Task: estimate the HSE result for C on N's site next to Si on B's site in BN [F-43m] (charge +1, spin 1/2, about C3v symmetry, nucleus: B with 4 N at 1.56 Å, 2.83 Å from the atom with the most spin, mean of 3 alike) (remark: probably depends on the cell's size; in a test radical the isotropic part was over 25% off the all-electron value).
Answer: smallest-magnitude ¹¹B A-tensor principal component -4.29 MHz, ¹¹B principal hyperfine component A$_{2}$ (intermediate in magnitude) -5.12 MHz, largest-magnitude principal value of the ¹¹B hyperfine tensor -5.85 MHz and core-polarization contribution to the ¹¹B isotropic hyperfine coupling constant 0.47 MHz